DFT results

LDA run on GaIn₂Sb₂As (space group Imm2), (100) surface plane, slab thickness = 8.8 Å finished: electron affinity = 3.93 eV
MACE-MPA-0 (machine-learned potential) run on rock-salt MgS (space group Fm3̄m), Sᵢ⁰ center, 32-atom host supercell, Mg-rich regime finished: defect formation enthalpy ΔH_f = 5.43 eV